Simulation summary

Calculations on an O atom (bonded to 2 In and 2 Zn; 3.10 Å from the defect) at interstitial H (charge -1; as a hydroxyl; nearest metals Zn at 2.5 Å, Ga at 2.7 Å, Zn at 2.7 Å, In at 2.9 Å and In at 2.9 Å) in amorphous In-Ga-Zn-O (In:Ga:Zn = 2:1:3) with LAK on r²SCAN geometries (remark: such values missed their lab check; a learned potential made the glass; it may ionize in a larger cell; metals trap two of the electrons, and in HSE06 such forms are almost never as stable as charge +1; includes a lasting rearrangement of the glass) yield a ¹⁷O C_Q of -2.34 MHz.